Calculated properties

Q: What does transition-state theory on r2SCAN+rVV10 give for the reaction [C5H7O2]* + Ru(C6H6)(chd) → [C5H7O2]Ru(C6H6)* + chd (Ru(C6H6)(chd) = (benzene)(1,3-cyclohexadiene)ruthenium) at a full inhibitor layer of acetylacetone (enol) (bound by Hacac → C5H7O2* + ½ H2; 3.4 per nm²) on pristine TiN(100) (1.78 nm² cell, gas at 10 Pa) (remark: not checked against measurements; from a constrained structure, not a true saddle; with estimated vibrations)?
A: The decadic logarithm of the reaction probability per incident molecule at 250 °C is -51.5.

Q: What does ωB97M-V//ωB97X-D3(BJ) give for gaseous RhF(CO)3 (name: tricarbonylfluororhodium)?
A: The ground-state multiplicity is 1.